Calculated properties

r²SCAN+rVV10 gives the reaction Ge-O-H* + SiMe3(NMe2) → Ge-O-SiMe3* + HNMe2 (next cycle's ligand exchange; following O-H* + GeCl4 → O-GeCl3* + HCl and then O-GeCl3* + H2O → O-GeCl2(OH)* + HCl and then O-GeCl2(OH)* + H2O → O-GeCl(OH)2* + HCl and then O-GeCl(OH)2* + H2O → O-Ge(OH)3* + HCl; the grafted Ge is bonded to one O of the surface) on α-cristobalite SiO2(101) surface with 4.9 single silanol groups/nm² (1.63 nm² surface cell) a length of the newly formed Si–O bond in the product of 1.68 Å.

LAK on r²SCAN geometries gives an O atom (bonded to 3 Ga; 3.19 Å from the defect) at an O vacancy holding one H (charge -1; as H on metal; the missing O was bonded to 1 In and 2 Ga; nearest metals Ga at 1.8 Å, In at 2.1 Å, Ga at 2.4 Å, In at 3.0 Å and Ga at 3.6 Å) in a-InGaO (In:Ga = 1:2) (remark: such values missed their lab check; a learned potential made the glass; it may ionize in a larger cell; metals trap two of the electrons, and in HSE06 such forms are almost never as stable as charge +1) an electric quadrupole coupling constant C_Q of the O-17 nucleus of 5.70 MHz.

transition-state theory on rev-vdW-DF2 with r²SCAN+rVV10's prefactor gives one adsorbed Co atom on the bare (110) surface of NiAl (remark: the same calculation in r2SCAN+rVV10 missed its lab check on barriers) an adatom hop rate per path along the easy diffusion direction at 25 °C of 23000 s⁻¹, an adatom hop rate per path along the easy diffusion direction at 100 °C of 990000 s⁻¹, an adatom hop rate per path along the easy diffusion direction at 250 °C of 7.4e+07 s⁻¹ and an adatom hop rate per path along the easy diffusion direction at 400 °C of 8.1e+08 s⁻¹.

CCSD(T)//ωB97X-D3(BJ) predicts that the gas-phase dissociative electron attachment e⁻ + Si(OH)2(OEt)2 → Si(OH)(OEt)2⁻ + OH (remark: not checked against measurements) has a 0 K thermochemical limit for the reaction of 4.47 eV.

r2SCAN gives an O atom (bonded to 1 In, 1 Ga and 1 Zn; 2.89 Å from the defect) at an O vacancy holding two H (charge +2; as one H on metal and a hydroxyl; the missing O was bonded to 1 In and 2 Zn; nearest metals Zn at 1.9 Å, Zn at 2.0 Å, In at 2.1 Å, In at 3.3 Å and Ga at 3.4 Å) in amorphous phase of In-Ga-Zn-O with 3:1:2 cation stoichiometry (remark: not checked against measurements; a learned potential made the glass; without the cell's charged background, about 0.2 eV higher per unit of positive charge; with the core hole its sign may differ) an initial-state O 1s core-level binding energy shift relative to the O average in the defect-free film of 0.14 eV and a ΔEB(O 1s, initial state) with respect to the same site in the defect-free cell of 0.20 eV.

DD-r²SCAN predicts that Zn on Si's site next to interstitial Cr in diamond cubic Si [Fd-3m] (in its lowest form at each charge) has a min eig(Pij), elastic dipole tensor, q = +1, EF − E_VBM = 0 (positive for expansion) of 2.5 eV, a middle of the three eigenvalues of the elastic dipole P, charge state q = +1, Fermi level pinned at the VBM, P > 0 for expansion of 2.5 eV and a maximum principal elastic dipole, charge +1, EF − E_VBM = 0 (positive for expansion) of 10.6 eV.

r²SCAN+rVV10 predicts that Fe(i) in cristobalite-like GeSe2 [I-42d] (remark: this charge state isn't settled) has a nearest-neighbour distance dNN of Fe (neighbour: Se), charge +2 of 2.46 Å, a nearest-neighbour distance dNN of Fe (neighbour: Se), charge +1 of 2.42 Å, a nearest-neighbour distance dNN of Fe (neighbour: Se), charge -1 of 2.33 Å, a nearest-neighbour distance dNN of Fe (neighbour: Se), charge -2 of 2.37 Å and a nearest-neighbour distance dNN of Fe (neighbour: Se), charge -4 of 2.35 Å.

optB86b-vdW predicts that a bilayer of GaSe-type Ga2SSe (Se-Ga-Ga-S from the bottom) on HfS2 in AbC CaaC stacking (atomic planes listed from the bottom, A/B/C for anions, layers strained to share one in-plane unit cell) (remark: not checked against measurements) has an electrostatic potential offset between vacuum plateaus (top minus bottom) of -137.2 mV.

PBE0-D3(BJ)/SMD//B3LYP-D4 with 12 explicit outer waters gives the reaction [RuO(OH)4] + C2H2O4 ⇌ [RuO2(C2O4)(H2O)] + 2 H2O in aqueous solution (ligand, in any protonation state: oxalate) (remark: not checked against measurements, and ωB97M-V/SMD's mean absolute error on binding constants is 2.5 log units; a structure keeps a stray imaginary mode) a decimal logarithm of the equilibrium constant K at 25 °C of 4.7.

harmonic transition-state theory on r²SCAN+rVV10//rev-vdW-DF2 gives the reaction Ni(CH2CHCH2)(Cp)* + H* → Ni(CH2CHCH2)* + CpH* on Al-terminated Ni2Al3(10-11) (remark: the same calculation in rev-vdW-DF2 missed its lab check on barriers; the path may rise further; only an estimate, as no saddle converged) a log10(kf/s⁻¹) at 200 °C, per site at unit coverages of 6.6, a log10(kf/s⁻¹) at 300 °C, per site at unit coverages of 7.5, a log10(kf/s⁻¹) at 400 °C, per site at unit coverages of 8.1 and a common logarithm of the rate constant of the back reaction in s⁻¹ per site, at 300 °C and unit coverages of -14.7.

r²SCAN on HSE06 geometries gives Mo(Al) in wurtzite AlN (-1 charge state, S = 2, near-C1 symmetry) a total spin-up minus spin-down population of the Al atoms of 0.43 electrons, a total spin-up minus spin-down population of the Mo atoms of 2.81 electrons and a total spin-up minus spin-down population of the N atoms of 0.76 electrons.

LDA predicts that the NbOI2-type NbOBr2 monolayer (+2% strain along the metal-oxygen chains with the halogen-bridged axis fixed, relaxed starting from the polar phase) (remark: the same calculation in r2SCAN+rVV10 missed its lab check) has a ferroelectric displacement of the metal cations along the M–O chain axis of 0.125 Å.